Task: estimate the r2SCAN result for O-site Cl in Cs2TeO2F4 (space group C2/m) (1 in every 8 substituted).
Answer: a 11.13 angstrom, b lattice parameter 6.363 angstrom, lattice constant c 5.170 angstrom, mean nearest-neighbor distance dNN of the dopant site 2.674 angstrom and ΔV/V (per-atom volumes) 4.956 %

Task: estimate the HSE06 result for In2STe2 (space group Fdd2).
Answer: a 11.16 angstrom, b lattice parameter 11.16 angstrom and lattice constant c 13.26 angstrom

Q: What does r2SCAN give for Hf3NbTi2C6 (space group C2/m)?
A: The a is 16.58 angstrom, the b lattice parameter is 3.195 angstrom and the lattice constant c is 5.525 angstrom.

Q: What does r2SCAN give for Sc-site Ti (next to 2 Hf, 9 Sc and 1 Zr) in Sc8Hf2Zr (space group P-1) (1 in every 24 substituted)?
A: The a is 4.542 angstrom, the b lattice parameter is 7.216 angstrom, the lattice constant c is 8.596 angstrom, the average bond length at the dopant site (12 nearest neighbors) is 3.190 angstrom and the ΔV/V (per-atom volumes) is -1.044 %.

Q: What does r2SCAN give for Sr-site Bi in RaSrBr4 (space group R-3m) (1 in every 4 substituted)?
A: The a is 5.480 angstrom, the lattice constant c is 25.98 angstrom, the average bond length at the dopant site (8 nearest neighbors) is 3.270 angstrom and the ΔV/V (per-atom volumes) is 0.201 %.

Task: estimate the PBEsol result for Cs3CuF6 (space group P-1).
Answer: a 6.438 angstrom, b lattice parameter 6.456 angstrom and lattice constant c 6.627 angstrom

Q: What does r2SCAN give for Co-site Fe (site 2 of 4) in Ru5Co7 (space group P-6m2) (Fe doping level: 4.76%)?
A: The a is 2.620 angstrom, the lattice constant c is 24.46 angstrom, the average bond length at the dopant site (12 nearest neighbors) is 2.549 angstrom and the ΔV/V (per-atom volumes) is 0.196 %.

Q: What does r2SCAN give for Mg6AlO8 (space group Fm-3m)?
A: The a is 8.352 angstrom.

Task: estimate the r2SCAN result for Zn-site Cu in Cd3ZnS3Se (space group Cm) (1 in every 4 substituted).
Answer: a 15.32 angstrom, b lattice parameter 4.069 angstrom, lattice constant c 7.100 angstrom, average bond length at the dopant site (4 nearest neighbors) 2.370 angstrom and ΔV/V (per-atom volumes) -0.719 %

Q: What does r2SCAN give for Hg-site Na in CuHg2GaSe4 (space group I-42m) (1 in every 8 substituted)?
A: The a is 5.784 angstrom, the lattice constant c is 12.18 angstrom, the average bond length at the dopant site (4 nearest neighbors) is 2.726 angstrom and the ΔV/V (per-atom volumes) is -0.033 %.

Task: estimate the r2SCAN result for Ga7As4Sb3 (space group P1).
Answer: a 4.154 angstrom, b lattice parameter 5.853 angstrom and lattice constant c 14.96 angstrom

Task: estimate the PBEsol result for Ni-site Co (site 2 of 3) in Fe7PtNi6 (space group P4/mmm) (Co doping level: 16.7%).
Answer: a 2.535 angstrom, lattice constant c 24.45 angstrom, average bond length at the dopant site (12 nearest neighbors) 2.485 angstrom and ΔV/V (per-atom volumes) -0.011 %

Q: What does r2SCAN give for MgCd2Hg4Te7 (space group P1)?
A: The a is 4.642 angstrom, the b lattice parameter is 10.34 angstrom and the lattice constant c is 11.35 angstrom.

Q: What does r2SCAN give for Ba-site Y (8-fold site) in Ba6Ni5O15 (space group R32) (1 in every 6 substituted)?
A: The a is 9.766 angstrom, the lattice constant c is 12.77 angstrom, the average bond length at the dopant site (8 nearest neighbors) is 2.490 angstrom and the ΔV/V (per-atom volumes) is -3.408 %.

Q: What does r2SCAN give for Pb4SSeTe2 (space group R-3m)?
A: The a is 4.458 angstrom and the lattice constant c is 43.61 angstrom.

Q: What does r²SCAN+D3(BJ) give for PdNb2S3Se3 (space group Cm)?
A: The a is 12.23 angstrom, the b lattice parameter is 3.314 angstrom, the lattice constant c is 10.22 angstrom, the ρ_calc is 5.600 g/cm3, the avg. NN distance rNN is 2.442 angstrom and the cell angle beta (conventional cell) is 116.5 degrees.

Q: What does r2SCAN give for Cu-site Pt in Ba2IrCu (space group R3m) (1 in every 7 substituted)?
A: The a is 4.394 angstrom, the lattice constant c is 25.59 angstrom, the average bond length at the dopant site (3 nearest neighbors) is 2.586 angstrom and the ΔV/V (per-atom volumes) is 0.903 %.

Q: What does r2SCAN give for Zr2RuGa3 (space group P63/mmc)?
A: The a is 5.243 angstrom and the lattice constant c is 8.408 angstrom.

Q: What does r2SCAN give for Pb-site Re in PbO2 (space group Pnma) (1 in every 8 substituted)?
A: The a is 8.312 angstrom, the b lattice parameter is 3.591 angstrom, the lattice constant c is 5.715 angstrom, the average bond length at the dopant site (7 nearest neighbors) is 2.084 angstrom and the ΔV/V (per-atom volumes) is 6.016 %.

Task: estimate the HSE06 result for Rb-site Ba (site 1 of 2) in Rb2GeF6 (space group P63mc) (1 in every 8 substituted).
Answer: a 6.042 angstrom, lattice constant c 9.734 angstrom, average bond length at the dopant site (12 nearest neighbors) 2.974 angstrom and ΔV/V (per-atom volumes) -0.408 %

Task: estimate the r2SCAN result for O-site N in Sc3ZnO (space group P63/m) (1 in every 6 substituted).
Answer: a 6.136 angstrom, lattice constant c 5.162 angstrom, average bond length at the dopant site (6 nearest neighbors) 2.176 angstrom and ΔV/V (per-atom volumes) 0.645 %

Q: What does r2SCAN give for Au-site Hg in KAuSe (space group Cmcm) (1 in every 8 substituted)?
A: The a is 6.492 angstrom, the b lattice parameter is 8.221 angstrom, the lattice constant c is 6.825 angstrom, the average bond length at the dopant site (2 nearest neighbors) is 2.803 angstrom and the ΔV/V (per-atom volumes) is 1.120 %.

Task: estimate the r2SCAN result for CdSnPSb (space group I212121).
Answer: a 6.171 angstrom, b lattice parameter 6.299 angstrom and lattice constant c 12.32 angstrom

Q: What does r2SCAN give for Zn-site Au in orthorhombic ZnGeN2 (space group Pna21) (1 in every 8 substituted)?
A: The a is 5.463 angstrom, the b lattice parameter is 6.524 angstrom, the lattice constant c is 5.197 angstrom, the average bond length at the dopant site (4 nearest neighbors) is 2.243 angstrom and the ΔV/V (per-atom volumes) is 2.031 %.